Calculated properties

alpha-silver gallate in R-3m, #166 by SevenNet-0 (machine-learned potential) → Voigt–Reuss–Hill shear modulus 39.31 GPa, Young's modulus (Voigt–Reuss–Hill average) 107.0 GPa, elastic modulus C11 196.9 GPa, elastic modulus C12 80.23 GPa, elastic modulus C13 69.75 GPa, elastic modulus C33 342.1 GPa
Hg2Zn2SeTe3 in P3m1, #156 by SevenNet-0+D3(BJ) (machine-learned potential) → Voigt–Reuss–Hill shear modulus 9.78 GPa, Young's modulus (Voigt–Reuss–Hill average) 27.41 GPa, elastic modulus C11 58.24 GPa, elastic modulus C12 41.89 GPa, elastic modulus C13 35.92 GPa, elastic modulus C33 73.76 GPa
BeZnGe2As4 in I-42m by PET-MAD-S 1.6 (machine-learned potential) → Voigt–Reuss–Hill shear modulus 45.53 GPa, Young's modulus (Voigt–Reuss–Hill average) 111.5 GPa, elastic modulus C11 111.7 GPa, elastic modulus C12 45.32 GPa, elastic modulus C13 46.53 GPa, elastic modulus C33 107.3 GPa
Pb2HgS2Cl2 in C2/m, #12 by rev-vdW-DF2 → Voigt–Reuss–Hill shear modulus 9.76 GPa, Young's modulus (Voigt–Reuss–Hill average) 25.59 GPa, polycrystalline Poisson's ratio ν (Hill average) 0.311, polycrystalline longitudinal sound velocity 2.393 km s⁻¹, transverse acoustic velocity vT in polycrystalline form 1.254 km s⁻¹
SrMg5Bi4 in P-3m1, #164 by SevenNet-l3i5 (machine-learned potential) → Voigt–Reuss–Hill shear modulus 6.49 GPa, Young's modulus (Voigt–Reuss–Hill average) 18.34 GPa, elastic modulus C11 43.59 GPa, elastic modulus C12 34.05 GPa, elastic modulus C13 26.97 GPa, elastic modulus C33 50.68 GPa
Ca2MgAsN in P4/mmm by HSE → Voigt–Reuss–Hill shear modulus 61.84 GPa, Young's modulus (Voigt–Reuss–Hill average) 144.7 GPa, elastic modulus C11 155.9 GPa, elastic modulus C12 18.84 GPa, elastic modulus C13 36.23 GPa, elastic modulus C33 165.1 GPa
Mg2Sc6N in Fm-3m, #225 by PET-MAD-S 1.6 (machine-learned potential) → Voigt–Reuss–Hill shear modulus 34.39 GPa, Young's modulus (Voigt–Reuss–Hill average) 88.15 GPa, elastic modulus C11 87.86 GPa, elastic modulus C12 56.90 GPa, elastic modulus C44 58.22 GPa, polycrystalline Poisson's ratio ν (Hill average) 0.281
ScTiCu in P4/nmm, #129 by PET-OMat-S (machine-learned potential) → Voigt–Reuss–Hill shear modulus 42.18 GPa, Young's modulus (Voigt–Reuss–Hill average) 109.7 GPa, elastic modulus C11 139.6 GPa, elastic modulus C12 50.53 GPa, elastic modulus C13 76.06 GPa, elastic modulus C33 140.8 GPa
tritin octafluoride in P2_1/c, #14 by rVV10 → Voigt–Reuss–Hill shear modulus 14.37 GPa, Young's modulus (Voigt–Reuss–Hill average) 37.14 GPa, polycrystalline Poisson's ratio ν (Hill average) 0.292
Sr2Au3ZnGa4 in P-4m2, #115 by PET-OMat-S (machine-learned potential) → Voigt–Reuss–Hill shear modulus 9.84 GPa, Young's modulus (Voigt–Reuss–Hill average) 27.95 GPa, elastic modulus C11 85.64 GPa, elastic modulus C12 32.52 GPa, elastic modulus C13 52.80 GPa, elastic modulus C33 82.10 GPa
Co3Ag3Cu in Cm, #8 by EAM (force field) → Voigt–Reuss–Hill shear modulus 35.68 GPa, Young's modulus (Voigt–Reuss–Hill average) 98.51 GPa, polycrystalline Poisson's ratio ν (Hill average) 0.380, polycrystalline longitudinal sound velocity 4.400 km s⁻¹, transverse acoustic velocity vT in polycrystalline form 1.934 km s⁻¹, Debye temperature from elastic constants 269.6 K
C7H7BrO4 in P-1 by SevenNet-0+D3(BJ) (machine-learned potential) → Voigt–Reuss–Hill shear modulus 3.33 GPa, Young's modulus (Voigt–Reuss–Hill average) 8.94 GPa, polycrystalline Poisson's ratio ν (Hill average) 0.341
In2Al3AsBi4 in R3m, on the lattice of In2Al3AsSb4 by PET-MAD-S 1.6 (machine-learned potential) → Voigt–Reuss–Hill shear modulus 22.74 GPa, Young's modulus (Voigt–Reuss–Hill average) 60.60 GPa, elastic modulus C11 95.81 GPa, elastic modulus C12 44.71 GPa, elastic modulus C13 38.97 GPa, elastic modulus C33 104.8 GPa
Cd2Hf3O8 in C2/m by PET-OMat-S (machine-learned potential) → Voigt–Reuss–Hill shear modulus 35.40 GPa, Young's modulus (Voigt–Reuss–Hill average) 96.28 GPa, polycrystalline Poisson's ratio ν (Hill average) 0.360, polycrystalline longitudinal sound velocity 4.519 km s⁻¹, transverse acoustic velocity vT in polycrystalline form 2.115 km s⁻¹, Debye temperature from elastic constants 291.8 K
AgSc2CSn in P4/mmm, #123 by MACE-MPA-0 (machine-learned potential) → Voigt–Reuss–Hill shear modulus 65.47 GPa, Young's modulus (Voigt–Reuss–Hill average) 161.1 GPa, elastic modulus C11 194.9 GPa, elastic modulus C12 60.06 GPa, elastic modulus C13 50.47 GPa, elastic modulus C33 185.0 GPa
Ca2CdO3 in Immm by MACE-MPA-0 (machine-learned potential) → Voigt–Reuss–Hill shear modulus 59.70 GPa, Young's modulus (Voigt–Reuss–Hill average) 150.7 GPa, polycrystalline Poisson's ratio ν (Hill average) 0.262, polycrystalline longitudinal sound velocity 6.215 km s⁻¹, transverse acoustic velocity vT in polycrystalline form 3.528 km s⁻¹, Debye temperature from elastic constants 485.9 K
C14H4Br6N4 in P-1, #2 by rVV10 → Voigt–Reuss–Hill shear modulus 7.78 GPa, Young's modulus (Voigt–Reuss–Hill average) 20.18 GPa, polycrystalline Poisson's ratio ν (Hill average) 0.297
ZnRh7 in Fm-3m by GGA-PBEsol → Voigt–Reuss–Hill shear modulus 139.8 GPa, Young's modulus (Voigt–Reuss–Hill average) 357.7 GPa, elastic modulus C11 397.8 GPa, elastic modulus C12 206.4 GPa, elastic modulus C44 180.2 GPa, polycrystalline Poisson's ratio ν (Hill average) 0.279
Li2CaAsP in I4mm, #107 by PET-MAD-S 1.6 (machine-learned potential) → Voigt–Reuss–Hill shear modulus 44.20 GPa, Young's modulus (Voigt–Reuss–Hill average) 101.9 GPa, elastic modulus C11 131.8 GPa, elastic modulus C12 6.08 GPa, elastic modulus C13 12.96 GPa, elastic modulus C33 113.4 GPa
Co3Sn2AgIn2 in R3m by PET-OMat-S (machine-learned potential) → Voigt–Reuss–Hill shear modulus 18.21 GPa, Young's modulus (Voigt–Reuss–Hill average) 50.19 GPa, elastic modulus C11 156.6 GPa, elastic modulus C12 77.70 GPa, elastic modulus C13 58.20 GPa, elastic modulus C33 53.96 GPa
Mn3CuAl4 in Pmmm by SevenNet-l3i5 (machine-learned potential) → Voigt–Reuss–Hill shear modulus 39.17 GPa, Young's modulus (Voigt–Reuss–Hill average) 107.6 GPa, polycrystalline Poisson's ratio ν (Hill average) 0.374, polycrystalline longitudinal sound velocity 5.951 km s⁻¹, transverse acoustic velocity vT in polycrystalline form 2.671 km s⁻¹, Debye temperature from elastic constants 384.3 K
Ba4PtSeI2 in P2/m, #10 by MACE-MPA-0 (machine-learned potential) → Voigt–Reuss–Hill shear modulus 10.90 GPa, Young's modulus (Voigt–Reuss–Hill average) 27.37 GPa, polycrystalline Poisson's ratio ν (Hill average) 0.255, polycrystalline longitudinal sound velocity 2.461 km s⁻¹, transverse acoustic velocity vT in polycrystalline form 1.410 km s⁻¹, Debye temperature from elastic constants 135.5 K
In2Ga2PSb3 in R-3m, #166 by r²SCAN → Voigt–Reuss–Hill shear modulus 26.39 GPa, Young's modulus (Voigt–Reuss–Hill average) 69.50 GPa, elastic modulus C11 101.3 GPa, elastic modulus C12 37.69 GPa, elastic modulus C13 50.41 GPa, elastic modulus C33 89.24 GPa
CaAu4Sn in F-43m, #216 by PET-OMat-S (machine-learned potential) → Voigt–Reuss–Hill shear modulus 16.77 GPa, Young's modulus (Voigt–Reuss–Hill average) 47.07 GPa, elastic modulus C11 94.65 GPa, elastic modulus C12 74.98 GPa, elastic modulus C44 23.96 GPa, polycrystalline Poisson's ratio ν (Hill average) 0.404
Ti3FeTe6 in R-3, #148 by PET-OMat-S (machine-learned potential) → Voigt–Reuss–Hill shear modulus 33.28 GPa, Young's modulus (Voigt–Reuss–Hill average) 80.52 GPa, elastic modulus C11 82.98 GPa, elastic modulus C12 23.03 GPa, elastic modulus C13 29.69 GPa, elastic modulus C33 85.86 GPa
MgZn3Hg2S2Se4 in Cm by PET-OMat-S+D3(BJ) (machine-learned potential) → Voigt–Reuss–Hill shear modulus 19.66 GPa, Young's modulus (Voigt–Reuss–Hill average) 52.96 GPa, polycrystalline Poisson's ratio ν (Hill average) 0.347, polycrystalline longitudinal sound velocity 3.818 km s⁻¹, transverse acoustic velocity vT in polycrystalline form 1.849 km s⁻¹, Debye temperature from elastic constants 214.2 K
Ca2Al3GaSe8 in Pm, #6 by MACE-MPA-0 (machine-learned potential) → Voigt–Reuss–Hill shear modulus 13.57 GPa, Young's modulus (Voigt–Reuss–Hill average) 36.03 GPa, polycrystalline Poisson's ratio ν (Hill average) 0.328, polycrystalline longitudinal sound velocity 3.682 km s⁻¹, transverse acoustic velocity vT in polycrystalline form 1.863 km s⁻¹, Debye temperature from elastic constants 209.4 K
RbGaBr6 in P1, #1 by GGA-PBEsol → Voigt–Reuss–Hill shear modulus 2.43 GPa, Young's modulus (Voigt–Reuss–Hill average) 6.36 GPa, polycrystalline Poisson's ratio ν (Hill average) 0.310, polycrystalline longitudinal sound velocity 1.592 km s⁻¹, transverse acoustic velocity vT in polycrystalline form 0.835 km s⁻¹
ZrIrCo in Imma, #74 by PET-OMat-S (machine-learned potential) → Voigt–Reuss–Hill shear modulus 92.32 GPa, Young's modulus (Voigt–Reuss–Hill average) 240.8 GPa, polycrystalline Poisson's ratio ν (Hill average) 0.304, polycrystalline longitudinal sound velocity 5.159 km s⁻¹, transverse acoustic velocity vT in polycrystalline form 2.736 km s⁻¹, Debye temperature from elastic constants 366.2 K
HfLi4Zn in F-43m, #216 by PET-OMat-S (machine-learned potential) → Voigt–Reuss–Hill shear modulus 18.89 GPa, Young's modulus (Voigt–Reuss–Hill average) 48.68 GPa, elastic modulus C11 59.19 GPa, elastic modulus C12 27.98 GPa, elastic modulus C44 21.46 GPa, polycrystalline Poisson's ratio ν (Hill average) 0.289
Mg3Y3ZnSi2 in P-62m, #189 by PET-MAD-S 1.6 (machine-learned potential) → Voigt–Reuss–Hill shear modulus 48.39 GPa, Young's modulus (Voigt–Reuss–Hill average) 116.3 GPa, elastic modulus C11 119.8 GPa, elastic modulus C12 24.43 GPa, elastic modulus C13 47.08 GPa, elastic modulus C33 108.1 GPa
Ta2Nb3Pt in Cmmm, #65 by MACE-MPA-0 (machine-learned potential) → Voigt–Reuss–Hill shear modulus 56.14 GPa, Young's modulus (Voigt–Reuss–Hill average) 154.3 GPa, polycrystalline Poisson's ratio ν (Hill average) 0.374, polycrystalline longitudinal sound velocity 4.640 km s⁻¹, transverse acoustic velocity vT in polycrystalline form 2.079 km s⁻¹, Debye temperature from elastic constants 267.4 K